Simulation summary

Cs3Rb4KF8 (R-3m) was studied in DFT-r2SCAN, where its Rb–F nearest-neighbor distance equals 2.81 Å, its K–F nearest-neighbor distance equals 2.82 Å and its Cs–F nearest-neighbor distance equals 2.94 Å. ZrGaAl6 (Cmmm) was studied in DFT-r2SCAN, where its dNN(Al–Al) equals 2.58 Å, its Ga–Al nearest-neighbor distance equals 2.74 Å and its Zr–Al nearest-neighbor distance equals 2.79 Å. RbLi6(BO3)2F (Pnma) was studied in DFT-r2SCAN, where its B–O nearest-neighbor distance equals 1.36 Å, its Li–F nearest-neighbor distance equals 1.79 Å, its Li–O nearest-neighbor distance equals 1.89 Å and its Rb–F nearest-neighbor distance equals 2.79 Å. Within DFT-r2SCAN, Y3Ir2AgIn3 (P-62m) is found to have an Ag–In nearest-neighbor distance of 2.81 Å, an Ir–In nearest-neighbor distance of 2.84 Å and an Y–Ir nearest-neighbor distance of 3.01 Å. Within DFT-r2SCAN, Sc4Ir2ZnGa (R-3m) is found to have a Sc–Ir nearest-neighbor distance of 2.81 Å, a Sc–Zn nearest-neighbor distance of 2.81 Å and a Sc–Ga nearest-neighbor distance of 2.83 Å. Within DFT-r2SCAN, NbPt6Cu (P4/mmm) is found to have a Pt–Cu nearest-neighbor distance of 2.76 Å, a dNN(Pt–Pt) of 2.76 Å and a Nb–Pt nearest-neighbor distance of 2.77 Å. Zr4Pt (I4/m) was studied in DFT-r2SCAN, where its Zr–Pt nearest-neighbor distance equals 2.89 Å. Mg6Ag2Zn (Immm) was studied in DFT-r2SCAN, where its Mg–Ag nearest-neighbor distance equals 2.67 Å, its Ag–Zn nearest-neighbor distance equals 2.81 Å and its Mg–Zn nearest-neighbor distance equals 2.83 Å. Within DFT-r2SCAN, CaHf2Pd9 (P4/mmm) is found to have a Hf–Pd nearest-neighbor distance of 2.74 Å, a dNN(Pd–Pd) of 2.79 Å and a Ca–Pd nearest-neighbor distance of 2.84 Å. Ba2PaSbS6 (P4/mmm) was studied in r2SCAN+rVV10, where its Pa–S nearest-neighbor distance equals 2.55 Å, its Sb–S nearest-neighbor distance equals 2.61 Å and its Ba–S nearest-neighbor distance equals 3.44 Å. Within r2SCAN+rVV10, C18H15F3O2S2 (P-1) is found to have a H–O nearest-neighbor distance of 1.01 Å, a C–H nearest-neighbor distance of 1.08 Å, a C–O nearest-neighbor distance of 1.25 Å, a C–F nearest-neighbor distance of 1.35 Å, a dNN(C–C) of 1.38 Å and a C–S nearest-neighbor distance of 1.75 Å. Within DFT-r2SCAN, Ba2UOsO8 (P-1) is found to have an Os–O nearest-neighbor distance of 1.78 Å, a U–O nearest-neighbor distance of 1.91 Å and a Ba–O nearest-neighbor distance of 2.61 Å. Within r2SCAN+rVV10, CsCuCmS3 (Cmcm) is found to have a Cu–S nearest-neighbor distance of 2.29 Å, a Cm–S nearest-neighbor distance of 2.72 Å and a Cs–S nearest-neighbor distance of 3.51 Å. Within r2SCAN+rVV10, Ca6Sn2NSe (Fm-3m) is found to have a Ca–N nearest-neighbor distance of 2.37 Å, a Ca–Se nearest-neighbor distance of 2.76 Å and a Ca–Sn nearest-neighbor distance of 3.63 Å. Within r2SCAN+rVV10, C8H10FNO4 (C2) is found to have a H–O nearest-neighbor distance of 1.00 Å, a H–N nearest-neighbor distance of 1.03 Å, a C–H nearest-neighbor distance of 1.08 Å, a C–O nearest-neighbor distance of 1.22 Å, a C–F nearest-neighbor distance of 1.41 Å and a C–N nearest-neighbor distance of 1.49 Å. Within DFT-r2SCAN, Na7Al3O8 (P-1) is found to have an Al–O nearest-neighbor distance of 1.74 Å and a Na–O nearest-neighbor distance of 2.23 Å.